Computed values

first transition state in the aqueous oxidation of the Si-Sb bond of SiH2(OH)-SbH2 (a cluster model of antimony-doped silicon) by H2O2, 3 further explicit waters, etchant at 1 mol/L, multistep oxidation; at this point: Si-O forms and H transfer
functional: ωB97M-V/SMD//B3LYP-D4
bond order (Wiberg) of the Si–Sb linkage to the departing fragment: 0.89
IAO partial charge of the central Si: 0.91 e
IAO-derived partial atomic charge on the Sb being displaced: 0.09 e
Si-O WBO (bond being formed): 0.32